Crystal & Symmetry & Case & Method & Volume [Å^3/atom] \\
\hline
CaMg & Pnma & - & PBEsol & 30.3 \\
InAlO3 & R3c & - & r2SCAN & 10.2 \\
Au2InGaS4 & I-42m & - & PET-MAD-S 1.6+D3(BJ) (machine-learned potential) & 22.2 \\
NbVMo4 & P21/m & +2.4% biaxial strain in the (001) plane & HSE06 & 15.7 \\